DFT results

| Compound | Space group | Functional | Remark | ΔEf [eV per atom] | measured |
|---|---|---|---|---|---|
| NbNi5 | Cmmm | r2SCAN meta-GGA | - | -0.2 | - |
| Ca2SnGeTe4 | P2/m | DFT-LDA | doubtful: it includes the strain energy of another functional's geometry | -0.9 | - |
| As2 Be1 Sr2 | Cmc2₁, No. 36 | HSE06 hybrid DFT | - | -1.0 | - |
| ordered Sr₀.₅Ca₀.₅LaPt₄ | C2/m, No. 12 | r2SCAN meta-GGA | - | -1.0 | - |
| Ru3 V2 Zr1 | P4/mmm, No. 123 | optB88-vdW | doubtful: it includes the strain energy of another functional's geometry | -0.3 | - |
| F3 Na1 | R3̄m, No. 166 | RPA@r2SCAN | - | -1.3 | - |
| Hg1 La1 Si1 | P6₃/mmc, No. 194 | HSE06 hybrid DFT | - | -0.6 | - |
| Au1 Mg1 Pd1 Zr1 | F4̄3m, No. 216 | HSE06 hybrid DFT | - | -0.7 | - |
| InZr6Al | P4/mmm | r2SCAN meta-GGA | - | -0.3 | - |
| In1 Ir2 Ti1 | I4/mmm, No. 139 | HSE06 hybrid DFT | - | -0.8 | - |
| K4PdP2S8 | P-1 | r2SCAN meta-GGA | - | -1.0 | - |
| Fe3 La1 Si6 Y2 | C2/m, No. 12 | GGA-PBEsol | - | -0.7 | - |
| Ag3 Hg4 | I4/mmm, No. 139 | r2SCAN meta-GGA | - | 0.1 | Ag3 Hg4 (phase not stated): formation enthalpy = -0.7 kcal/mol |
| TiIrPdCu | F-43m | PET-OMAD-S (machine-learned potential) | - | -0.5 | - |
| Ba1 N2 Zr1 | P4/nmm, No. 129 | WC | - | -1.4 | - |
| Pb3 S4 Sr1 | R3̄m, No. 166 | AM05 | - | -0.9 | - |